Simulation summary

Compound	Symmetry	System	Functional	Remark	Surface formation energy [J m-2]
fluorite-type PtSn$_2$	-	(111) slab, 7.4 Å thick	GGA-PBEsol	-	0.65
In$_3$PAsSb	Imm2, #44	(010) slab, 4.4 Å thick	TPSS	doubtful: it includes the strain energy of another functional's geometry	0.34
Pt2Mo-type VNi$_2$	-	(001) slab, 3.8 Å thick	PET-MAD-S 1.6 (machine-learned potential)	-	2.91
Ge$_2$Sb$_2$Te$_5$	Cm, #8	(010) slab, 9.0 Å thick	GGA-PBEsol	doubtful: the cell's symmetry or starting geometry may have kept it from a lower structure	0.28